DFT results

| formula | symmetry | case | theory | mean initial-state estimate of the S 2p3/2 binding energy [eV] | range of the initial-state estimates of S 2p3/2 over the sites [eV] |
|---|---|---|---|---|---|
| AlBS<sub>3</sub> | P6<sub>3</sub> | element: S | r2SCAN, initial state alone | 159.97 | 0.95 |